crystal & space group & method & mean atomic volume [A^3/atom] \\
\hline
AgCuF6 & R-3 & SevenNet-0 (machine-learned potential) & 15 \\